First-principles data

| compound | space group | system | theory | total-energy difference E − E_Pm-3m [meV per atom] |
|---|---|---|---|---|
| cubic PbTiO3 | Pm-3m | started as Pmmm | MACE-MPA-0+D3(BJ) (machine-learned potential) | 0.00 |